Calculations on SrLa2O4 [Fd-3m] with r²SCAN yield a formation energy per atom of -3.41 eV atom⁻¹. Calculations on InVRu2 [Fm-3m, cubic] with HSE yield a formation energy per atom of -0.35 eV atom⁻¹. With r²SCAN, we obtain for V6CN2 [P-31m, trigonal] a formation energy per atom of -0.93 eV atom⁻¹. With r²SCAN+rVV10, we obtain for Cu7Zn4Ge [P-1] a formation energy per atom of -0.05 eV atom⁻¹. With r²SCAN, we obtain for W23PdN48 [C222, orthorhombic] a formation energy per atom of -0.17 eV atom⁻¹. With r²SCAN, we obtain for ScMgCo4B4 [P4/mmm] a formation energy per atom of -0.38 eV atom⁻¹. Calculations on SnInFe14 [P4/mmm, tetragonal] with r²SCAN yield a formation energy per atom of 0.14 eV atom⁻¹. Calculations on SnCa7Sb2O2 [I4mm, tetragonal] (ISPIN = 1) with r²SCAN yield a formation energy per atom of -1.79 eV atom⁻¹. With r²SCAN, we obtain for CdCu2O3 [Pmmn, orthorhombic] a formation energy per atom of -0.89 eV atom⁻¹. With r²SCAN, we obtain for Bi2Ge2S5 [P-3m1, trigonal] a formation energy per atom of -0.27 eV atom⁻¹. With HSE, we obtain for AlSiCN [R3m, rhombohedral] a formation energy per atom of -0.84 eV atom⁻¹. Calculations on Al5Sb3Te3 [P2221] with r²SCAN+rVV10 yield a formation energy per atom of -0.36 eV atom⁻¹. With HSE06+D3, we obtain for InSb3Se6 [P21/m, monoclinic] a formation energy per atom of -0.36 eV atom⁻¹. With r²SCAN, we obtain for IrSc32Sb31 [Im-3m, cubic] a formation energy per atom of -0.66 eV atom⁻¹. Calculations on Bi3InO7 [C2221] with r²SCAN yield a formation energy per atom of -1.24 eV atom⁻¹. Calculations on Bi2AsTe [R-3m] with r²SCAN+rVV10 yield a formation energy per atom of -0.04 eV atom⁻¹. With r²SCAN, we obtain for BiLa3S6 [R-3, rhombohedral] a formation energy per atom of -1.95 eV atom⁻¹. With r²SCAN+rVV10, we obtain for NiAs-type palladium monoantimonide a formation energy per atom of -0.43 eV atom⁻¹. Calculations on potassium tetrathioantimonate [Cmc21, orthorhombic] with r²SCAN+rVV10 yield a formation energy per atom of -1.08 eV atom⁻¹. Calculations on Sr7MnZr8B16O48 [R-3, rhombohedral] with r²SCAN0 yield a formation energy per atom of -3.18 eV atom⁻¹. Calculations on Si2Te [Cmcm] with r²SCAN+rVV10 yield a formation energy per atom of 0.00 eV atom⁻¹. Calculations on neodymium monotelluride [Fm-3m, cubic] with r²SCAN+rVV10 yield a formation energy per atom of -1.68 eV atom⁻¹. Experimentally, it has a formation enthalpy of -72 kcal/mol (298 K). Calculations on BaGa2Si2O8 [C2/c] with r²SCAN yield a formation energy per atom of -2.78 eV atom⁻¹. With r²SCAN, we obtain for Ti2NbSi [P42/n] a formation energy per atom of -0.52 eV atom⁻¹. With r²SCAN, we obtain for Ti3P-type La3Ge a formation energy per atom of -0.57 eV atom⁻¹. Calculations on Pt2LiTe3 [P-3m1, trigonal] with r²SCAN+rVV10 yield a formation energy per atom of -0.54 eV atom⁻¹. Calculations on BiZr3 [I-4, tetragonal] with r²SCAN yield a formation energy per atom of -0.32 eV atom⁻¹. Calculations on MoCaSrBaO6 [F-43m, cubic] with r²SCAN yield a formation energy per atom of -2.92 eV atom⁻¹. Calculations on ordered Mg0.5Hg0.5SiP2 [I-4, tetragonal] with r²SCAN yield a formation energy per atom of -0.33 eV atom⁻¹. Calculations on Sn5Se2I6 [C2/m] with r²SCAN+rVV10 yield a formation energy per atom of -0.50 eV atom⁻¹. Calculations on Cr3Zn4P8O28Te [P1, triclinic] with r²SCAN+U yield a formation energy per atom of -2.20 eV atom⁻¹. With r²SCAN, we obtain for Nb2HfC2 [R-3m, rhombohedral] a formation energy per atom of -0.79 eV atom⁻¹.